Calculated properties

Q: What does HSE06 give for phosphorus substituting for sulfur (P<sub>S</sub>) (next to 1 Co and 3 Cr) in cubic Cr<sub>4</sub>CoGaS<sub>8</sub> in #216 (site fraction 1/32)?
A: The theoretical largest gap near E<sub>F</sub> is 0.254 eV, the theoretical energy of the lowest unoccupied state relative to the highest occupied state is 0.157 eV, the total magnetization of the cell is 57 μ_B and the maximum atom-resolved spin moment is 3.042 μ_B.

Q: What does HISS give for a neutral Sb-on-Lu antisite in Ba2LuSbO6 in Fm-3m (40-atom cell)?
A: The theoretical largest gap near E<sub>F</sub> is 3.761 eV and the theoretical energy of the lowest unoccupied state relative to the highest occupied state is 3.761 eV.

Task: estimate the LDA result for orthorhombic Mg<sub>3</sub>V<sub>2</sub>O<sub>8</sub> in #64.
Answer: theoretical largest gap near E<sub>F</sub> 3.264 eV and theoretical energy of the lowest unoccupied state relative to the highest occupied state 3.264 eV
In experiments on it, the optical gap is 3.85 eV (fundamental absorption boundary, optical absorption).

Task: estimate the PBEsol result for LiNbO3-type ZnTiO<sub>3</sub>.
Answer: theoretical largest gap near E<sub>F</sub> 2.842 eV and theoretical energy of the lowest unoccupied state relative to the highest occupied state 2.842 eV
In the lab, ZnTiO3 (R-3) shows a band gap of 3.1 eV.

Q: What does HSE06 give for neutral antisite tellurium on the cadmium sublattice (Te<sub>Cd</sub>) (site 2 of 4) in rhombohedral Cd<sub>4</sub>Zn<sub>3</sub>S<sub>5</sub>Te<sub>2</sub> in #160 (42-atom supercell)?
A: The theoretical largest gap near E<sub>F</sub> is 0.646 eV and the theoretical energy of the lowest unoccupied state relative to the highest occupied state is 0.646 eV.

Task: estimate the HSE06 result for a neutral interstitial lithium atom (Li<sub>i</sub>) in rhombohedral K<sub>3</sub>CuC<sub>4</sub>N<sub>4</sub> in #161 (24-atom supercell).
Answer: theoretical largest gap near E<sub>F</sub> 3.608 eV, theoretical energy of the lowest unoccupied state relative to the highest occupied state 0.805 eV, total magnetization of the cell 1 μ_B and maximum atom-resolved spin moment 0.047 μ_B

Task: estimate the HSE06 result for neutral antisite phosphorus on the indium sublattice (P<sub>In</sub>) (site 2 of 3) in orthorhombic ordered In<sub>0.875</sub>Ga<sub>0.125</sub>P in #42 (32-atom supercell).
Answer: theoretical largest gap near E<sub>F</sub> 0.551 eV and theoretical energy of the lowest unoccupied state relative to the highest occupied state 0.460 eV

Q: What does HSE06 give for trigonal Sn<sub>3</sub>GeSi<sub>8</sub> in #156?
A: The theoretical largest gap near E<sub>F</sub> is 0.482 eV and the theoretical energy of the lowest unoccupied state relative to the highest occupied state is 0.482 eV.

Q: What does HSE06 give for antimony substituting for aluminum (Sb<sub>Al</sub>) in double perovskite Sr<sub>2</sub>AlTaO<sub>6</sub> in #225 (site fraction 1/4)?
A: The theoretical largest gap near E<sub>F</sub> is 2.783 eV and the theoretical energy of the lowest unoccupied state relative to the highest occupied state is 2.783 eV.

Q: What does HSE06 give for a neutral native indium interstitial (In<sub>i</sub>) in trigonal TlHgInCl<sub>6</sub> in #149 (27-atom supercell)?
A: The theoretical largest gap near E<sub>F</sub> is 1.065 eV, the theoretical energy of the lowest unoccupied state relative to the highest occupied state is 0.900 eV, the total magnetization of the cell is 1 μ_B and the maximum atom-resolved spin moment is 0.382 μ_B.

Q: What does HLE16 give for a neutral phosphorus vacancy (V<sub>P</sub>) in tetragonal Ga<sub>2</sub>NP in #115 (32-atom supercell)?
A: The theoretical largest gap near E<sub>F</sub> is 0.251 eV and the theoretical energy of the lowest unoccupied state relative to the highest occupied state is 0.000 eV.

Q: What does r²SCAN+rVV10 give for tin substituting for arsenic (Sn<sub>As</sub>) (site 3 of 3) in monoclinic Ga<sub>2</sub>Al<sub>4</sub>P<sub>3</sub>As<sub>3</sub> in #6 (site fraction 1/6) (remark: doubtful: the moment doesn't fit the electron count, so bands are partly filled on this k-mesh)?
A: The theoretical largest gap near E<sub>F</sub> is 0.421 eV and the theoretical energy of the lowest unoccupied state relative to the highest occupied state is 0.000 eV.

Q: What does r²SCAN give for cubic ordered ZnSe<sub>0.25</sub>Te<sub>0.75</sub> in #215?
A: The theoretical largest gap near E<sub>F</sub> is 1.573 eV and the theoretical energy of the lowest unoccupied state relative to the highest occupied state is 1.573 eV.

Q: What does DD-RSH-CAM give for tetragonal ordered Ge<sub>0.5</sub>Si<sub>0.5</sub>O<sub>2</sub> in #82?
A: The theoretical largest gap near E<sub>F</sub> is 10.08 eV and the theoretical energy of the lowest unoccupied state relative to the highest occupied state is 10.08 eV.

Task: estimate the CAM-B3LYP result for neutral antisite tellurium on the titanium sublattice (Te<sub>Ti</sub>) in cubic TiFeTe in #216 (48-atom supercell).
Answer: theoretical largest gap near E<sub>F</sub> 3.273 eV and theoretical energy of the lowest unoccupied state relative to the highest occupied state 3.273 eV

Q: What does HISS+SOC give for neutral antisite selenium on the tellurium sublattice (Se<sub>Te</sub>) (site 1 of 6) in monoclinic ordered W<sub>0.25</sub>Mo<sub>0.75</sub>Se<sub>0.5</sub>Te<sub>1.5</sub> in #8 (24-atom supercell)?
A: The theoretical largest gap near E<sub>F</sub> is 0.492 eV and the theoretical energy of the lowest unoccupied state relative to the highest occupied state is 0.492 eV.

Q: What does TPSS give for germanium substituting for lithium (Ge<sub>Li</sub>) (site 1 of 3) in rhombohedral Li<sub>7</sub>TaO<sub>6</sub> in #146 (site fraction 1/14)?
A: The theoretical largest gap near E<sub>F</sub> is 2.777 eV and the theoretical energy of the lowest unoccupied state relative to the highest occupied state is 0.000 eV.

Task: estimate the HSE06 result for a neutral sulfur vacancy (V<sub>S</sub>) (site 1 of 5) in monoclinic Mg<sub>2</sub>Zn<sub>4</sub>S<sub>5</sub>Se in #8 (36-atom supercell).
Answer: theoretical largest gap near E<sub>F</sub> 2.888 eV and theoretical energy of the lowest unoccupied state relative to the highest occupied state 2.888 eV

Task: estimate the HSE06 result for a neutral sodium vacancy (V<sub>Na</sub>) (site 1 of 4) in monoclinic Na<sub>4</sub>FeO<sub>3</sub> in #9 (32-atom supercell) (remark: doubtful: the run may have ended in a false, metastable or unconverged electronic or spin state).
Answer: theoretical largest gap near E<sub>F</sub> 0.728 eV, theoretical energy of the lowest unoccupied state relative to the highest occupied state 0.343 eV and total magnetization of the cell 15 μ_B

Task: estimate the DD-r²SCANH result for monoclinic HfSnPt<sub>2</sub>S<sub>8</sub> in #8.
Answer: theoretical largest gap near E<sub>F</sub> 1.591 eV and theoretical energy of the lowest unoccupied state relative to the highest occupied state 1.591 eV

Q: What does HSE06 give for scandium substituting for lanthanum (Sc<sub>La</sub>) in rhombohedral LaCu<sub>3</sub>S<sub>3</sub> in #148 (site fraction 1/4)?
A: The theoretical largest gap near E<sub>F</sub> is 2.162 eV and the theoretical energy of the lowest unoccupied state relative to the highest occupied state is 2.162 eV.

Task: estimate the LDA result for silicon substituting for carbon (Si<sub>C</sub>) in orthorhombic SrCO<sub>3</sub> in #44 (site fraction 1/8).
Answer: theoretical largest gap near E<sub>F</sub> 3.257 eV and theoretical energy of the lowest unoccupied state relative to the highest occupied state 3.257 eV

Task: estimate the HSE06 result for tetragonal ordered In<sub>0.5</sub>Ga<sub>0.5</sub>As<sub>0.5</sub>Sb<sub>0.5</sub> in #115.
Answer: theoretical largest gap near E<sub>F</sub> 0.360 eV and theoretical energy of the lowest unoccupied state relative to the highest occupied state 0.360 eV

Task: estimate the PBEsol result for MgGeAs2 in I-42d.
Answer: theoretical largest gap near E<sub>F</sub> 0.681 eV and theoretical energy of the lowest unoccupied state relative to the highest occupied state 0.681 eV